At the r2SCAN+rVV10 level, indium monotelluride (InTe) (P-6m2, No. 187) shows a density of states effective mass for electrons of 0.34 m0, an effective DOS Nc (T = 300 K) of 4.9e+18 cm^-3, an energy of the next conduction band above the lowest one of 0.11 eV, a hole effective mass of 0.24 m0, a density-of-states mass md* for holes of 0.44 m0 and a NV (300 K) of 7.4e+18 cm^-3. When InTe (tetragonal, I4/mcm) is measured, the hole mass is 0.26 m_e.
At the r2SCAN meta-GGA level, CuMgP2O7 (P-1) shows a density of states effective mass for electrons of 15 m0, an effective DOS Nc (T = 300 K) of 1.4e+21 cm^-3, an energy distance to the next-lowest conduction band with the same spin orientation of 0.02 eV, a hole effective mass of 8.3 m0, a density-of-states mass md* for holes of 7.5 m0 and a NV (300 K) of 5.1e+20 cm^-3.
According to r2SCAN+rVV10, FrTiTe₂ (C2/c, No. 15) has a density of states effective mass for electrons of 4.2 m0, an effective DOS Nc (T = 300 K) of 2.1e+20 cm^-3, an energy distance to the next-lowest conduction band with the same spin orientation of 0.41 eV, an absolute energy difference between the majority- and minority-spin conduction band edges of 0.26 eV, a hole effective mass of 7.4 m0 and a density-of-states mass md* for holes of 7.3 m0.
At the r2SCAN+rVV10 level, Rb₃PmTb₂Te₆ (C2/m, No. 12) shows a density of states effective mass for electrons of 1.3 m0, an effective DOS Nc (T = 300 K) of 3.8e+19 cm^-3, an energy of the next conduction band above the lowest one of 0.22 eV, a hole effective mass of 0.53 m0, a density-of-states mass md* for holes of 1.0 m0 and a NV (300 K) of 2.7e+19 cm^-3.
At the r2SCAN meta-GGA level, Fr₂Li₂SiO₄ (P-1, No. 2) shows a density of states effective mass for electrons of 0.40 m0, an effective DOS Nc (T = 300 K) of 6.2e+18 cm^-3, an energy of the next conduction band above the lowest one of 1.27 eV, a hole effective mass of 5.0 m0, a density-of-states mass md* for holes of 5.1 m0 and a NV (300 K) of 2.9e+20 cm^-3.
According to r2SCAN+rVV10, C₁₅H₁₂ClF₂N₃O₃ (P-1, No. 2) has a density of states effective mass for electrons of 8.3 m0, an effective DOS Nc (T = 300 K) of 6e+20 cm^-3, an energy of the next conduction band above the lowest one of 0.07 eV, a hole effective mass of 18 m0, a density-of-states mass md* for holes of 12 m0 and a NV (300 K) of 1.1e+21 cm^-3.
At the r2SCAN meta-GGA level, Na₄Ce₃NpS₈ (R-3m, No. 166) shows a density of states effective mass for electrons of 0.65 m0, an effective DOS Nc (T = 300 K) of 1.3e+19 cm^-3, an energy distance to the next-lowest conduction band with the same spin orientation of 0.02 eV, an absolute energy difference between the majority- and minority-spin conduction band edges of 0.31 eV, a density-of-states mass md* for holes of 23 m0 and a NV (300 K) of 2.8e+21 cm^-3.
At the r2SCAN+rVV10 level, Cs₂PbICl₃ (I4mm, No. 107) shows a density of states effective mass for electrons of 0.86 m0, an effective DOS Nc (T = 300 K) of 2e+19 cm^-3, an energy of the next conduction band above the lowest one of 0.00 eV, a hole effective mass of 0.46 m0, a density-of-states mass md* for holes of 1.2 m0 and a NV (300 K) of 3.4e+19 cm^-3.
At the r2SCAN+rVV10 level, Rb₂PbNp₂Se₆ (C2/m, No. 12) shows a density of states effective mass for electrons of 17 m0, an effective DOS Nc (T = 300 K) of 1.8e+21 cm^-3, an energy distance to the next-lowest conduction band with the same spin orientation of 0.05 eV, a hole effective mass of 5.9 m0, a density-of-states mass md* for holes of 6.5 m0 and a NV (300 K) of 4.1e+20 cm^-3.
At the r2SCAN meta-GGA level, NaLiZnF₄ (Cmcm, No. 63) shows a density of states effective mass for electrons of 0.64 m0, an effective DOS Nc (T = 300 K) of 1.3e+19 cm^-3, an energy of the next conduction band above the lowest one of 2.60 eV, a hole effective mass of 11 m0, a density-of-states mass md* for holes of 20 m0 and a NV (300 K) of 2.3e+21 cm^-3.
According to r2SCAN+rVV10, Ba₄SnTe₅ (I4, No. 79) has a density of states effective mass for electrons of 0.86 m0, an effective DOS Nc (T = 300 K) of 2e+19 cm^-3, an energy of the next conduction band above the lowest one of 0.33 eV, a hole effective mass of 1.8 m0, a density-of-states mass md* for holes of 5.3 m0 and a NV (300 K) of 3e+20 cm^-3.
According to r2SCAN+rVV10, CaSn₂Te₃ (P-3m1, No. 164) has a density of states effective mass for electrons of 0.30 m0, an effective DOS Nc (T = 300 K) of 4.1e+18 cm^-3, an energy of the next conduction band above the lowest one of 0.14 eV, a hole effective mass of 0.14 m0, a density-of-states mass md* for holes of 0.15 m0 and a NV (300 K) of 1.5e+18 cm^-3.